Calculated properties

Cu(hfac)2 adsorbed on Al-terminated θ-CuAl2(001), hfac: hexafluoroacetylacetonate by detailed balance with unit sticking on RPBE//rev-vdW-DF2 (remark: the same calculation in rev-vdW-DF2 missed its lab check on binding energies) → log10 of the rate constant for desorption in s⁻¹ at 200 °C -15.1, log10 of the rate constant for desorption in s⁻¹ at 300 °C -9.0, log10 of the rate constant for desorption in s⁻¹ at 400 °C -4.8
SiF2 adsorbed on Si-terminated C54-TiSi2(111) by detailed balance with unit sticking on optB88-vdW//rev-vdW-DF2 (remark: the same calculation in rev-vdW-DF2 missed its lab check on binding energies) → log10 of the rate constant for desorption in s⁻¹ at 200 °C 0.3, log10 of the rate constant for desorption in s⁻¹ at 300 °C 3.1, log10 of the rate constant for desorption in s⁻¹ at 400 °C 5.0
CH3CH(CH3)CH(CH3)CH3(ads) on Ru(10-15) by detailed balance with unit sticking on rev-vdW-DF2 (remark: this method missed its lab check on binding energies) → log10 of the rate constant for desorption in s⁻¹ at 200 °C 7.2, log10 of the rate constant for desorption in s⁻¹ at 300 °C 8.8, log10 of the rate constant for desorption in s⁻¹ at 400 °C 9.9
CH3C(O)CHCCH2(ads) on Mo(321) by detailed balance with unit sticking on RPBE//rev-vdW-DF2 (remark: the same calculation in rev-vdW-DF2 missed its lab check on binding energies) → log10 of the rate constant for desorption in s⁻¹ at 200 °C -10.7, log10 of the rate constant for desorption in s⁻¹ at 300 °C -5.3, log10 of the rate constant for desorption in s⁻¹ at 400 °C -1.6
adsorbed SiCl3OCH(CH2N(CH3)2)(CH3) on δ-Ni2Si(100) (Ni termination, lattice parameters b < a < c) by detailed balance with unit sticking on optB88-vdW//rev-vdW-DF2 (remark: the same calculation in rev-vdW-DF2 missed its lab check on binding energies) → log10 of the rate constant for desorption in s⁻¹ at 200 °C -0.5, log10 of the rate constant for desorption in s⁻¹ at 300 °C 2.8, log10 of the rate constant for desorption in s⁻¹ at 400 °C 5.1
O2 adsorbed on Si-terminated hexagonal MoSi2(10-11) by detailed balance with unit sticking on rev-vdW-DF2 (remark: this method missed its lab check on binding energies) → log10 of the rate constant for desorption in s⁻¹ at 200 °C -13.4, log10 of the rate constant for desorption in s⁻¹ at 300 °C -8.2, log10 of the rate constant for desorption in s⁻¹ at 400 °C -4.6
ScBr3(ads) on Al3Sc(111) with Al/Sc termination by detailed balance with unit sticking on r2SCAN+rVV10//rev-vdW-DF2 (remark: the same calculation in rev-vdW-DF2 missed its lab check on binding energies) → log10 of the rate constant for desorption in s⁻¹ at 200 °C -17.3, log10 of the rate constant for desorption in s⁻¹ at 300 °C -11.3, log10 of the rate constant for desorption in s⁻¹ at 400 °C -7.1
CH3N(CH3)CCH adsorbed on Al/Ni-terminated NiAl(110) by detailed balance with unit sticking on RPBE//rev-vdW-DF2 (remark: the same calculation in rev-vdW-DF2 missed its lab check on binding energies) → log10 of the rate constant for desorption in s⁻¹ at 200 °C 4.3, log10 of the rate constant for desorption in s⁻¹ at 300 °C 6.7, log10 of the rate constant for desorption in s⁻¹ at 400 °C 8.3
SiH3I on Si-terminated RhSi(011) in the MnP structure, indexed with b < a < c by detailed balance with unit sticking on r2SCAN+rVV10//rev-vdW-DF2 (remark: the same calculation in rev-vdW-DF2 missed its lab check on binding energies; a pose with a barely broken bond is lower; some starts fell apart, so it may be short-lived) → log10 of the rate constant for desorption in s⁻¹ at 200 °C 6.7, log10 of the rate constant for desorption in s⁻¹ at 300 °C 8.5, log10 of the rate constant for desorption in s⁻¹ at 400 °C 9.6
CH2CHCCH(ads) on RhAl(110) with Al/Rh termination by detailed balance with unit sticking on optB88-vdW//rev-vdW-DF2 (remark: the same calculation in rev-vdW-DF2 missed its lab check on binding energies) → log10 of the rate constant for desorption in s⁻¹ at 200 °C -3.6, log10 of the rate constant for desorption in s⁻¹ at 300 °C 0.3, log10 of the rate constant for desorption in s⁻¹ at 400 °C 3.1
WF4(ads) on W(110) by detailed balance with unit sticking on RPBE//rev-vdW-DF2 (remark: the same calculation in rev-vdW-DF2 missed its lab check on binding energies) → log10 of the rate constant for desorption in s⁻¹ at 200 °C -15.8, log10 of the rate constant for desorption in s⁻¹ at 300 °C -10.0, log10 of the rate constant for desorption in s⁻¹ at 400 °C -6.0
CH3CH2I(ads) on Cu(111) by detailed balance with unit sticking on rev-vdW-DF2 (remark: this method missed its lab check on binding energies) → log10 of the rate constant for desorption in s⁻¹ at 200 °C 9.4, log10 of the rate constant for desorption in s⁻¹ at 300 °C 10.5, log10 of the rate constant for desorption in s⁻¹ at 400 °C 11.2